{"compound": "Mg2Ni3O8", "space_group": "C2/m, monoclinic", "system": "cobalt on the nickel site (CoNi) (site 1 of 2), 1 in 6", "method": "PBEsol", "calculated energy of the lowest unoccupied state relative to the highest occupied state [eV]": 0.000}
{"compound": "Ag2CdSnSe4", "space_group": "Pm, monoclinic", "method": "LDA", "calculated energy of the lowest unoccupied state relative to the highest occupied state [eV]": 0.000}
{"compound": "zincblende SiGe", "system": "gold on the silicon site (AuSi), 6.25% Au", "method": "DD-PBE0", "remark": "doubtful: a hybrid seldom loses a moment, so this one has probably kept a false state from its start", "calculated energy of the lowest unoccupied state relative to the highest occupied state [eV]": 0.000, "total spin magnetic moment of the cell [Bohr magnetons]": 0.000, "largest atomic spin magnetic moment [Bohr magnetons]": 0.000}
{"compound": "VAl2Cl8", "space_group": "C2/c", "system": "neutral Al vacancy, 44-atom cell", "method": "HSE06+D3(BJ)", "calculated energy of the lowest unoccupied state relative to the highest occupied state [eV]": 1.631, "total spin magnetic moment of the cell [Bohr magnetons]": 9, "largest atomic spin magnetic moment [Bohr magnetons]": 2.600}
{"compound": "InAl3N4", "space_group": "Pm, monoclinic", "system": "neutral vacancy on the nitrogen sublattice (VN) (site 6 of 8), 32-atom cell", "method": "HSE06", "calculated energy of the lowest unoccupied state relative to the highest occupied state [eV]": 0.000}
{"compound": "antifluorite magnesium germanide", "system": "rhenium on the magnesium site (ReMg), 1 in 16", "method": "HSE06", "remark": "doubtful: a hybrid seldom loses a moment, so this one has probably kept a false state from its start", "calculated energy of the lowest unoccupied state relative to the highest occupied state [eV]": 0.000, "total spin magnetic moment of the cell [Bohr magnetons]": 0.000, "largest atomic spin magnetic moment [Bohr magnetons]": 0.000}
{"compound": "CaMgAsO4F", "space_group": "C2/c, monoclinic", "system": "tin on the arsenic site (SnAs), 1 in 4", "method": "revPBE0", "calculated energy of the lowest unoccupied state relative to the highest occupied state [eV]": 3.334, "total spin magnetic moment of the cell [Bohr magnetons]": 1, "largest atomic spin magnetic moment [Bohr magnetons]": 0.481}
{"compound": "Cd2Zn2SeTe3", "space_group": "P3m1, trigonal", "system": "bismuth on the tellurium site (BiTe) (site 2 of 3), 1 in 12", "method": "r2SCAN", "remark": "doubtful: the moment doesn't fit the electron count, so bands are partly filled on this k-mesh", "calculated energy of the lowest unoccupied state relative to the highest occupied state [eV]": 0.000}
{"compound": "GaAl5As4Sb2", "space_group": "P2, monoclinic", "system": "neutral vacancy on the arsenic sublattice (VAs) (site 1 of 3), 24-atom cell", "method": "PBEsol+D3", "calculated energy of the lowest unoccupied state relative to the highest occupied state [eV]": 0.000}
{"compound": "RbKSn2Bi2", "space_group": "P3m1, trigonal", "system": "neutral vacancy on the tin sublattice (VSn) (site 1 of 2), 24-atom cell", "method": "BLYP", "calculated energy of the lowest unoccupied state relative to the highest occupied state [eV]": 0.000}
{"compound": "In2GaAl3Sb6", "space_group": "P-4m2, tetragonal", "system": "neutral native aluminum interstitial (Al_i), 24-atom cell", "method": "DD-r2SCANH", "calculated energy of the lowest unoccupied state relative to the highest occupied state [eV]": 0.000}
{"compound": "Ag4CdGe2S7", "space_group": "Cc, monoclinic", "system": "lead on the germanium site (PbGe) (site 2 of 2), 1 in 4", "method": "HSE06", "calculated energy of the lowest unoccupied state relative to the highest occupied state [eV]": 1.139}
{"compound": "C40 chromium disilicide", "space_group": "P6222, hexagonal", "system": "zinc on the silicon site (ZnSi), 1 in 18", "method": "r2SCAN+rVV10", "calculated energy of the lowest unoccupied state relative to the highest occupied state [eV]": 0.000}
{"compound": "In5Ga3Te2Se6", "space_group": "P3m1, trigonal", "system": "neutral indium on the selenium site (InSe) (site 5 of 6), 48-atom cell", "method": "r2SCAN+D3(BJ)", "remark": "doubtful: the moment doesn't fit the electron count, so bands are partly filled on this k-mesh", "calculated energy of the lowest unoccupied state relative to the highest occupied state [eV]": 0.000}
{"compound": "CaMg2MnSe4", "space_group": "Fmmm, orthorhombic", "system": "bismuth on the selenium site (BiSe) (next to 1 Ca, 4 Mg and 1 Mn), 1 in 16", "method": "r2SCAN0", "calculated energy of the lowest unoccupied state relative to the highest occupied state [eV]": 1.284, "total spin magnetic moment of the cell [Bohr magnetons]": 1, "largest atomic spin magnetic moment [Bohr magnetons]": 4.561}
{"compound": "Cu2SiS3", "space_group": "Cmc21, orthorhombic", "system": "palladium on the copper site (PdCu), 1 in 12", "method": "AK13", "calculated energy of the lowest unoccupied state relative to the highest occupied state [eV]": 0.347}
{"compound": "NaSr3RuO6", "space_group": "R-3c", "system": "Rh substituting for Ru, 1 in 4", "method": "HSE06", "remark": "not the ground state", "calculated energy of the lowest unoccupied state relative to the highest occupied state [eV]": 1.353, "total spin magnetic moment of the cell [Bohr magnetons]": 9, "largest atomic spin magnetic moment [Bohr magnetons]": 2.142}
{"compound": "SrZnSbF", "space_group": "P4/nmm, tetragonal", "system": "neutral vacancy on the antimony sublattice (VSb), 32-atom cell", "method": "r2SCAN+D3(BJ)-ATM", "calculated energy of the lowest unoccupied state relative to the highest occupied state [eV]": 0.000}
{"compound": "ScAlN2", "space_group": "P2/m, monoclinic", "system": "cadmium on the aluminum site (CdAl) (site 2 of 2), 1 in 6", "method": "HSE06", "calculated energy of the lowest unoccupied state relative to the highest occupied state [eV]": 0.000}
{"compound": "Sn2Ge3Si7", "space_group": "Cm, monoclinic", "system": "neutral vacancy on the silicon sublattice (VSi) (site 2 of 7), 36-atom cell", "method": "PBEsol", "calculated energy of the lowest unoccupied state relative to the highest occupied state [eV]": 0.000}
{"compound": "chalcopyrite AgGaSe2", "space_group": "I-42d", "system": "Te substituting for Ga, 25% Te", "method": "PBEsol", "calculated energy of the lowest unoccupied state relative to the highest occupied state [eV]": 0.000}
{"compound": "Ga5AlP5Sb", "space_group": "Pmm2", "system": "neutral Ga vacancy (site 2 of 5), 24-atom cell", "method": "HSE06", "calculated energy of the lowest unoccupied state relative to the highest occupied state [eV]": 0.000}
{"compound": "InGaAs2", "space_group": "R3, rhombohedral", "method": "HSE03", "calculated energy of the lowest unoccupied state relative to the highest occupied state [eV]": 0.046}
{"compound": "copper metasilicate", "space_group": "Pmma, orthorhombic", "method": "LC-ωPBE", "remark": "not the ground state", "calculated energy of the lowest unoccupied state relative to the highest occupied state [eV]": 8.994, "largest atomic spin magnetic moment [Bohr magnetons]": 0.770}